Q: What does HSE06 on r2SCAN geometries give for an H atom (neighbours In at 1.90 Å (which has 5 O), In at 1.97 Å (3 O); nearest O at 2.65 and 2.88 Å) at an O vacancy holding one H (charge 0; as H on metal; the missing O was bonded to 2 In and 1 Zn; nearest metals In at 1.6 Å, Zn at 2.4 Å, In at 2.4 Å, Ga at 3.0 Å and In at 3.7 Å) in a-InGaZnO<sub>4</sub> (low density, 4.75 g/cc) (remark: a learned potential made the glass; it may ionize in a larger cell; this form is never the stable one in HSE06)?
A: The net s spin on the atom (in its PAW sphere) is 0.044 electrons.

Task: estimate the HSE06 on r2SCAN geometries result for an H atom (neighbours Zn at 1.68 Å (which has 3 O), Zn at 1.77 Å (3 O), In at 2.44 Å (4 O); nearest O at 2.59 and 2.69 Å) at an O vacancy with one H 2.0 Å away (charge 0; as H on metal; the missing O was bonded to 1 In, 1 Ga and 1 Zn; the metals nearest to the vacant site are Ga at 1.7 Å, In at 2.3 Å, Zn at 2.6 Å, Zn at 2.9 Å and Ga at 3.4 Å) in amorphous oxide with a metal composition of In:Ga:Zn = 2:1:1 (remark: a learned potential made the glass; this form is never the stable one in HSE06).
Answer: net s spin on the atom (in its PAW sphere) 0.021 electrons

Q: What does HSE06 on r2SCAN geometries give for a Ga atom (neighbours O at 1.89, 1.89, 1.99, 2.04 and 2.06 Å; nearest metal Ga at 2.82 Å; 2.1 Å from the defect) at an O vacancy with one H 3.0 Å away (charge 0; as H on metal; the missing O was bonded to 2 Ga and 2 Zn; the metals nearest to the vacant site are Ga at 1.9 Å, Zn at 2.1 Å, Ga at 2.1 Å, Zn at 3.2 Å and Ga at 3.2 Å) in amorphous Ga-Zn oxide (Ga:Zn = 2:1) (remark: a learned potential made the glass; this form is never the stable one in HSE06)?
A: The net s spin on the atom (in its PAW sphere) is 0.003 electrons, the net p spin on the atom (in its PAW sphere) is 0.004 electrons and the net d spin on the atom (in its PAW sphere) is 0.003 electrons.

Task: estimate the HSE06 on r2SCAN geometries result for an H atom (neighbours Zn at 1.69 Å (which has 3 O), Zn at 1.75 Å (4 O); nearest O at 2.57 and 2.82 Å) at an O vacancy with one H 4.7 Å away (charge 0; as H on metal; the missing O was bonded to 1 In and 2 Zn; the metals nearest to the vacant site are In at 1.6 Å, Zn at 2.2 Å, Zn at 2.4 Å, Zn at 3.1 Å and Ga at 3.4 Å) in amorphous oxide with a metal composition of In:Ga:Zn = 1:1:2 (remark: a learned potential made the glass; it may ionize in a larger cell; this form is never the stable one in HSE06).
Answer: net s spin on the atom (in its PAW sphere) 0.003 electrons

Task: estimate the HSE06 on r2SCAN geometries result for an In atom (neighbours O at 2.16, 2.18, 2.26, 2.29 and 2.59 Å; nearest metal Zn at 2.86 Å; 1.78 Å from the defect) with the most spin in its sphere at an O vacancy with one H 2.4 Å away (charge 0; as H on metal; the missing O was bonded to 2 In and 1 Zn; the metals nearest to the vacant site are In at 1.8 Å, Zn at 1.8 Å, In at 2.4 Å, In at 3.1 Å and Zn at 3.7 Å) in a-InZnO (In:Zn = 1:2) (remark: a learned potential made the glass; this form is never the stable one in HSE06).
Answer: net s spin on the atom (in its PAW sphere) 0.110 electrons, net p spin on the atom (in its PAW sphere) 0.072 electrons and net d spin on the atom (in its PAW sphere) 0.009 electrons

Q: What does r2SCAN give for an O atom (neighbours Ga at 1.87 Å (which has 4 O), Ga at 1.89 Å (3 O), Ga at 1.92 Å (5 O); 3.05 Å from the defect) at an O vacancy with one H 2.5 Å away (charge 0; as H on metal; the missing O was bonded to 1 In and 3 Ga; the metals nearest to the vacant site are Ga at 1.8 Å, Ga at 2.0 Å, Ga at 2.3 Å, In at 2.6 Å and Ga at 3.2 Å) in a-InGaO (In:Ga = 1:2) (remark: a learned potential made the glass; this form is never the stable one in HSE06)?
A: The net s spin on the atom (in its PAW sphere) is 0.005 electrons and the net p spin on the atom (in its PAW sphere) is 0.040 electrons.

Q: What does LAK on r2SCAN geometries give for an In atom (neighbours O at 2.17, 2.24, 2.24, 2.24 and 2.31 Å; nearest metal Ga at 2.96 Å; 1.95 Å from the defect) with the most spin in its sphere at an O vacancy with one H 3.2 Å away (charge 0; as H on metal; the missing O was bonded to 4 In; the metals nearest to the vacant site are In at 1.9 Å, In at 2.0 Å, In at 2.4 Å, In at 3.8 Å and In at 3.8 Å) in a-InGaO (In:Ga = 3:1) (remark: a learned potential made the glass; it may ionize in a larger cell; this form is never the stable one in HSE06)?
A: The net s spin on the atom (in its PAW sphere) is 0.141 electrons, the net p spin on the atom (in its PAW sphere) is 0.068 electrons and the net d spin on the atom (in its PAW sphere) is 0.003 electrons.

Q: What does r2SCAN give for an H atom (neighbours Zn at 1.67 Å (which has 3 O), Zn at 1.69 Å (3 O); nearest O at 2.79 and 2.87 Å) at an O vacancy holding one H (charge 0; as H on metal; the missing O was bonded to 1 Ga and 2 Zn; nearest metals Ga at 1.8 Å, Zn at 1.9 Å, Zn at 1.9 Å, Zn at 3.2 Å and Zn at 3.3 Å) in amorphous Ga-Zn oxide (Ga:Zn = 1:5) (remark: a learned potential made the glass; it may ionize in a larger cell; this form is never the stable one in HSE06)?
A: The net s spin on the atom (in its PAW sphere) is 0.034 electrons.

Q: What does LAK on r2SCAN geometries give for a Ga atom (neighbours O at 1.81, 1.84, 1.86 and 1.86 Å; nearest metal Ga at 2.99 Å; 4.68 Å from the defect) at an O vacancy holding one H (charge 0; as H on metal; the missing O was bonded to 3 Ga; nearest metals Ga at 2.0 Å, Ga at 2.0 Å, Ga at 2.1 Å, Ga at 3.2 Å and Ga at 3.4 Å) in amorphous Ga-Zn oxide (Ga:Zn = 5:1) (remark: a learned potential made the glass; it may ionize in a larger cell; this form is never the stable one in HSE06)?
A: The net s spin on the atom (in its PAW sphere) is 0.010 electrons, the net p spin on the atom (in its PAW sphere) is 0.004 electrons and the net d spin on the atom (in its PAW sphere) is 0.001 electrons.

Q: What does r2SCAN give for a Ga atom (neighbours O at 1.80, 1.85, 1.98 and 2.07 Å; nearest metal Ga at 2.73 Å; 4.94 Å from the defect) at an O vacancy (charge +1; the missing O was bonded to 3 Ga; nearest metals Ga at 2.1 Å, Ga at 2.5 Å, Ga at 2.6 Å, Zn at 2.7 Å and Ga at 3.5 Å) in amorphous In-Ga-Zn oxide (In:Ga:Zn = 1:3:2) (remark: a learned potential made the glass; this form is never the stable one in HSE06)?
A: The net s spin on the atom (in its PAW sphere) is 0.025 electrons, the net p spin on the atom (in its PAW sphere) is 0.050 electrons and the net d spin on the atom (in its PAW sphere) is 0.016 electrons.

Q: What does r2SCAN give for an O atom (neighbours Ga at 1.96 Å (which has 5 O), Ga at 1.99 Å (4 O), In at 2.31 Å (6 O), In at 2.41 Å (7 O); 2.33 Å from the defect) at an O vacancy with one H 3.1 Å away (charge 0; as H on metal; the missing O was bonded to 1 In and 2 Ga; the metals nearest to the vacant site are Ga at 1.9 Å, Ga at 2.2 Å, In at 2.2 Å, Ga at 2.6 Å and Ga at 3.5 Å) in a-InGaO (In:Ga = 1:1) (remark: a learned potential made the glass; it may ionize in a larger cell; this form is never the stable one in HSE06)?
A: The net s spin on the atom (in its PAW sphere) is 0.004 electrons and the net p spin on the atom (in its PAW sphere) is 0.046 electrons.

Q: What does HSE06 on r2SCAN geometries give for an H atom (neighbours In at 1.98 Å (which has 5 O), In at 2.00 Å (3 O); nearest O at 2.58 and 2.60 Å) at an O vacancy holding one H (charge 0; as H on metal; the missing O was bonded to 4 In; nearest metals In at 1.9 Å, In at 2.0 Å, In at 2.5 Å, In at 2.9 Å and In at 4.1 Å) in amorphous oxide with a metal composition of In:Ga:Zn = 10:1:1 (remark: a learned potential made the glass; it may ionize in a larger cell; this form is never the stable one in HSE06)?
A: The net s spin on the atom (in its PAW sphere) is 0.072 electrons.

Task: estimate the r2SCAN result for a Ga atom (neighbours O at 1.87, 1.90 and 1.90 Å; nearest metal Ga at 3.03 Å; 1.72 Å from the defect) with the most spin in its sphere at an O vacancy with one H 2.3 Å away (charge 0; as H on metal; the missing O was bonded to 1 In and 2 Ga; the metals nearest to the vacant site are Ga at 1.7 Å, Ga at 2.0 Å, In at 2.2 Å, Zn at 3.1 Å and Ga at 3.2 Å) in amorphous oxide with a metal composition of In:Ga:Zn = 1:4:1 (remark: a learned potential made the glass; this form is never the stable one in HSE06).
Answer: net s spin on the atom (in its PAW sphere) 0.154 electrons, net p spin on the atom (in its PAW sphere) 0.121 electrons and net d spin on the atom (in its PAW sphere) 0.005 electrons